{"formula": "tetragonal Hf0.5Zr0.5O2 (P42/nmc)", "case": "on a (111) polar-phase template at +1% epitaxial strain, in its own energetically favored orientation, one Hf16Zr16O64 quasirandom configuration", "xc": "r²SCAN+rVV10", "mean Bader net atomic charge on hafnium [e]": 2.74, "mean Bader net atomic charge on zirconium [e]": 2.70, "mean Bader net atomic charge on oxygen [e]": -1.36}
{"formula": "monoclinic HfO2, space group P21/c", "case": "epitaxial constraint: polar phase (011), biaxial strain -1%, orientation chosen by lowest energy for this phase", "xc": "r²SCAN+rVV10", "mean Bader net atomic charge on hafnium [e]": 2.73, "mean Bader net atomic charge on oxygen [e]": -1.37}